DFT results

Compound  Space group  Functional  Remark  Pugh ratio (K/G)  Longitudinal sound velocity vL [km s⁻¹]  Shear sound velocity [km s⁻¹]  Average speed of sound [km s⁻¹]  θD [K]  Minimum lattice contribution to the thermal conductivity [W m⁻¹ K⁻¹]
Ta4C2N  R-3m  r²SCAN  metallic, and in good metals electrons carry most of the heat  1.76  5.92  3.37  3.74  484  1.3
La3PdGe3  Imm2, No. 44  r²SCAN  metallic, and in good metals electrons carry most of the heat  2.51  3.96  2.02  2.26  229  0.51
telluronevskite (Bi3TeSe2)  P-3m1, No. 164  r²SCAN+rVV10  metallic, and in good metals electrons carry most of the heat  1.84  2.73  1.53  1.70  160  0.32
SrMg2Zn2In2  R-3m, No. 166  r²SCAN  metallic, and in good metals electrons carry most of the heat  1.33  4.26  2.61  2.88  296  0.63
Ni3Mo2O8(SeO3)  P-1, No. 2  r²SCAN+U  -  2.19  6.21  3.31  3.70  484  1.4
Y3Mg2Ni2  Cmmm, No. 65  r²SCAN  metallic, and in good metals electrons carry most of the heat  1.87  4.65  2.60  2.89  303  0.68
Y3RuSi3  C2/m, No. 12  r²SCAN  metallic, and in good metals electrons carry most of the heat  1.48  6.08  3.62  4.01  438  1.0
Ti3NbCo2  P4/mmm, No. 123  r²SCAN  metallic, and in good metals electrons carry most of the heat  2.31  6.02  3.16  3.53  428  1.1
CaIrPN  P4/nmm, No. 129  r²SCAN  metallic, and in good metals electrons carry most of the heat  1.76  6.04  3.43  3.81  459  1.2
BaSrNiF6  P-31c, No. 163  r²SCAN+U  -  2.99  4.40  2.12  2.38  272  0.71
Dy5NiPb3  P6_3/mcm, No. 193  r²SCAN  metallic, and in good metals electrons carry most of the heat  1.77  3.31  1.88  2.09  208  0.44
NbVS4  Pm, No. 6  r²SCAN+rVV10  -  1.62  4.71  2.74  3.04  341  0.80